First-principles data

Sc5Se7 (scandium selenide) (C2/m) by r2SCAN → formation enthalpy -1.90 eV atom⁻¹